At the ωB97M-V//ωB97X-D3(BJ) level, gaseous GaMe2(Me-amd) (name: (N,N'-dimethylacetamidinato)dimethylgallium) shows a cation relaxation energy (E_relaxed − E_neutral geometry) of -0.29 eV.
According to CCSD(T)//PBE0-D3(BJ), the gas-phase reaction B(OMe)3 + NH3 → B(NH2)(OMe)2 + MeOH (remark: not checked against measurements; the barrier from the reactants' complex may be much higher) has a ΔH‡ (298 K), one step, relative to separated reactants of 106.5 kJ/mol.
At the PBE0-D3(BJ) on r2SCAN+rVV10 geometries level, the reaction P=O + HF → P(F)-OH of one molecule with one P=O bond in phosphosilicate glass (PSG) with P:Si = 1:8 (Si32P4O74 model) (at one 1.45 Å bond picked for a low product, with the attacked P bonded to 4 O, and the double bond's O to 1 P) (remark: the glass is a bond-switching model) shows a computed Γ-point band gap of the cell before the molecule is introduced of 7.85 eV, a computed Γ–Γ gap of the periodic cell at the reactant-complex geometry of 7.90 eV, a computed HOMO–LUMO gap of the transition-state cell at Γ of 7.93 eV and a computed band gap E_g of the simulation cell (Γ point, product) of 7.91 eV.
According to PBEsol ΔSCF on r2SCAN+rVV10 geometries, a surface W atom (bonded to H and 10 W; level with the adsorbate-free surface's top heavy atom; one of 3 alike) beside reacted Zr(NMe2)4 (split into C8H23N4Zr (on W) and H (on W)) on clean (110) surface of tungsten (coverage 0.88 per nm²) (remark: its lab check passed, but had no case like this; other products may be lower) has a W 4f7/2 core-electron binding energy (CEBE) from E_F on a scale anchored to one measured line of 31.16 eV and a ΔBE(W 4f7/2) vs. the substrate peak of -0.23 eV.
According to ωB97X-D3(BJ), the gas-phase oxidative addition Co(CO)3 + NH3 → CoH(NH2)(CO)3 has an entropy of activation at 298 K with respect to the free reactants (doublet channel, 1 bar standard state) of -132.7 J/(mol K) and a zero-point energy correction to the activation enthalpy from separated reactants (doublet pathway) of -3.9 kJ/mol.
According to r2SCAN+rVV10, the reaction NH3(g) → NH2* + H* (dissociative adsorption) at neighbouring atoms of two dimers in one row (bare Ge and bare Ge) on bare silicon (001) wafer surface, 2×1 reconstructed (2.36 nm² cell) (remark: not checked against measurements; a state with two lone dangling bonds may have a lower, spin-polarized form) has an E(product) − E(separated reactants) of -0.98 eV.
According to r2SCAN, the fault with slip vector ½ × 1/6[11-2] on (111) in a random fcc Cu0.833Zn0.167 alloy (without segregation) (remark: not checked against measurements) has a generalised stacking fault energy of 154 mJ/m².
At the RPBE//rev-vdW-DF2 level, the elementary step Al(N(CH3)2)3I* → Al(N(CH3)2)3* + I* on the Al termination of θ-CuAl2(001) (remark: this method puts whole depositions too far uphill) shows a ΔE of reaction with adsorbates at infinite separation of -0.22 eV.
At the r2SCAN ΔSCF on r2SCAN+rVV10 geometries level, a C atom (bonded to H and 2 C) of intact adsorbed hexafluoroacetylacetone (enol) on monoclinic ZrO2(-111) hydroxylated to 4.5 bridged OH groups/nm² (coverage 0.75 per nm²) (remark: its lab check passed, but had no case like this; at best metastable, as a reacted form is lower; a bond of the surface opens) shows a C 1s BE (vs. E_vac of the adsorbate-free surface, one-point calibration to experiment) of 289.63 eV.
According to LAK with a full core hole on r2SCAN geometries, an O atom (of a hydroxyl; neighbours In at 2.21 Å (which has 6 O), In at 2.25 Å (6 O), In at 2.41 Å (7 O); H at 0.973 Å; 0.97 Å from the defect) at interstitial H (charge +1; as a hydroxyl; nearest metals In at 2.7 Å, In at 2.8 Å, In at 2.8 Å, Ga at 3.0 Å and In at 3.2 Å) in amorphous In-Ga oxide (In:Ga = 3:1) (1 eV broadening, energy scale calibrated to ZnO's measured peak) (remark: not checked against measurements; a learned potential made the glass; includes a lasting rearrangement of the glass) has an O K-edge XANES peak height (absolute cross section, peak 1 of 2) of 1.68 Mb and a σ_peak (O K-edge, 2nd of 2 peaks) of 0.62 Mb.
According to r2SCAN, an ordered substitutional alloy with Ti occupying 1/16 of the Si sites in Si [No. 227] (neutral Si15Ti cell of symmetry F-43m, in tension along [111], other stresses relaxed) has a d_min(Si–Si) at peak stress (neighbor pairs of the unstrained lattice) of 2.33 Å, a largest separation of initially neighboring silicon atoms at the highest stress reached of 2.88 Å, a min. Si-Ti distance at max. stress (neighbors defined at zero strain) of 2.54 Å and a maximum Si–Ti bond length at peak stress (bonds as defined in the unstrained crystal) of 2.71 Å.
According to r2SCAN+rVV10, the reaction O-H* + Ru(tmm)(CO)3 → O-Ru(CO)3(tmm·H)* (Ru(tmm)(CO)3 = tricarbonyl(trimethylenemethane)ruthenium) at a full inhibitor layer of acetic acid (bound by AcOH + OH* → C2H3O2* + H2O; 3.9 per nm²), less one molecule per cell, on OH-terminated amorphous Ta2O5 (4.7 OH nm⁻²) (1.27 nm² cell) (remark: not checked against measurements; one patch of a glass that a learned potential made; the slab has a lower form) has an apparent activation energy relative to the separated reactants of 0.02 eV, an activation energy E_a referenced to the adsorbed state of 1.18 eV, an E_TS(inhibited) − E_TS(uninhibited), each at its best site of -0.24 eV and a ΔE, separated reactants → adsorbed products of -0.78 eV.
According to DD-r2SCAN, the (N_{C} + Si_{C}) complex in cubic diamond (C) (in its lowest form at each charge) has a lowest principal elastic dipole moment at charge 0 (positive sign: defect expands the lattice) of 20.1 eV, a P_2 (q = 0), elastic dipole tensor eigenvalue with P_1 ≤ P_2 ≤ P_3 (positive for expansion) of 23.5 eV and a maximum eigenvalue of the elastic dipole tensor P_ij for q = 0 (positive = expansive) of 46.3 eV.
At the HSE06 level, interstitial H near the interface of SiO2 on Si0.75Ge0.25(001) strained to Si (0.9 Å into the Si0.75Ge0.25 from interface 2, bonded to 2 Si at charge +1, bonded to 1 Si at charge -1) (remark: one site in one model; this method missed its lab check; includes rebonding) shows a configuration coordinate displacement ΔQ for the +1/-1 transition of 6.1 amu^½ Å.
At the rev-vdW-DF2 level, the conversion of Mo(N(CH3)2) to Mo plus N(CH3)2 (all adsorbed) on a Mo3Si(110) slab terminated by Si atoms (remark: this method missed its lab check) shows a barrier height from the adsorbed reactant to the transition state of 0.77 eV.
At the RPBE on r2SCAN geometries level, Cu_i in amorphous Ru80P20 (relaxed from the largest voids, mean over sites) (remark: not checked against measurements; a learned potential made the glass; other atoms move most in some hops) shows an E_sol at the saddle point of the easiest hop, referenced to bulk Cu of 1.79 eV.